First-principles data

According to GGA-PBEsol, In3BP4 [Pmmm, orthorhombic] has an atomic volume of 18.9 Å^3/atom.
According to MACE-MPA-0+D3(BJ) (machine-learned potential), TiSc2BaO6 [Imm2, orthorhombic] has an atomic volume of 12.9 Å^3/atom.